DFT results

monoclinic GeSn₂N₄ (space group Pm, No. 6), at 4 gigapascals by HSE06+D3(BJ) -> calculated minimum direct energy gap 1.856 eV
LaLuTa2S8 (space group Cm), on the lattice of LaScTa2S8 by revPBE -> calculated minimum direct energy gap 1.006 eV